ZrTiPd2 in P4/mmm, (110) surface, 13.0 Å film; HSE (remark: doubtful: it includes the strain energy of another functional's geometry); surface energy 1.59 J/m²
CuNiZr4 in I422, (100) slab, 9.8 Å slab; MACE-MPA-0 (machine-learned potential); surface energy 1.70 J/m²
NbTiSi4 in F222, (110) slab, 6.2 Å slab; GGA-PBEsol; surface energy 2.68 J/m²
barium hexafluorostannate in Fm-3m, (001) slab, 9.1 Å slab; LDA (remark: doubtful: it includes the strain energy of another functional's geometry); surface energy 0.28 J/m²
Rh2Cr in P6_3/mmc, (0001) slab, 12.7 Å slab; LDA (remark: doubtful: it includes the strain energy of another functional's geometry); surface energy 1.81 J/m²
Rh4MnHf5 in P4/mmm, (110) slab, 4.5 Å slab; MACE-MPA-0 (machine-learned potential); surface energy 1.54 J/m²
Pd4Nb in I4/m, (100) slab, 9.4 Å slab; vdW-DF3-opt2 (remark: doubtful: it includes the strain energy of another functional's geometry); surface energy 2.30 J/m²
Ag2Ba2S2Se in C2/m, (001) slab, 5.9 Å slab; r²SCAN; surface energy 0.34 J/m²
Ga2Mg in P6_3/mmc, (0001) slab, 13.6 Å slab; optB86b-vdW (remark: doubtful: it includes the strain energy of another functional's geometry); surface energy 1.35 J/m²
BiInPt2Ti2 in I-42d, (110) slab, 6.6 Å slab; r²SCAN; surface energy 1.58 J/m²
SnRa2 in Fm-3m, (110) slab, 9.0 Å slab; SCAN+rVV10 (remark: doubtful: it includes the strain energy of another functional's geometry); surface energy 0.48 J/m²
Zr2N2O in C2/m, (010) slab, 8.5 Å slab; GGA-PBEsol; surface energy 1.23 J/m²